Calculated properties

[r2SCAN meta-GGA] Fe3Ir (Fm-3m), cobalt on the iron site (next to 8 Fe), 1 in 24: electronic density of states near the Fermi level (within about 0.4 eV) = 0.401 states/eV per atom, spin polarisation of the electronic states near the Fermi level = -27.14 %, net spin magnetization integrated over the cell = 76.14 μB, maximum spin magnetic moment on a single atom = 3.119 μB
[r2SCAN meta-GGA] ZrW2CrN2 (P4mm) (remark: doubtful): electronic density of states near the Fermi level (within about 0.4 eV) = 0.323 states/eV per atom
[HSE06 hybrid DFT] ScSb3Se4Te2 (Cm), two-dimensional (2D) nanosheet, 2 layers: calculated Eg^dir = 0.560 eV
[MACE-MPA-0 (machine-learned potential)] LaAuSTe (R-3m), two-dimensional (2D) nanosheet, 1 layer (remark: doubtful: it includes the strain energy of another functional's geometry): heat of formation = -1.28 eV atom⁻¹
[HISS] DyCo2Si2 (I4/mmm): electronic density of states near the Fermi level (within about 0.2 eV) = 0.202 states/eV per atom, spin polarisation of the electronic states near the Fermi level = -1.64 %, maximum spin magnetic moment on a single atom = 5.040 μB
[HSE12] NiCuZnAl (P4mm), neutral Cu vacancy, 32-atom cell: electronic density of states near the Fermi level (within about 0.4 eV) = 0.241 states/eV per atom
[r2SCAN meta-GGA] SrSbAsO6 (P312), (11-20) surface, 5.1 Å film: calculated Eg^dir = 3.351 eV
[r2SCAN+D3(BJ)] SnSi3As4S4 (P1): heat of formation = -0.34 eV atom⁻¹
[HSE06 hybrid DFT] GaAl4B3N8 (Cm), neutral N vacancy (site 3 of 8), 32-atom cell: average outward displacement of the defect's nearest neighbors = -0.085 Å, max. displacement of host atoms = 0.149 Å
[r2SCAN meta-GGA] half-Heusler TiPtGe (F-43m), Ir substituting for Ge, 1 in 8: substitution energy E_sub = 3.31 eV
[r2SCAN meta-GGA] (100) KHg2AlS4 surface (I222), 12.8 Å film: surface energy σ = 0.48 J/m^2
[r2SCAN+rVV10] WHfTe2S2 (Cm) (remark: doubtful: the cell and its end members may not have kept one structure): mixing energy relative to WHfTe4 and WHfS4 in the Cm structure = -8.299 meV/atom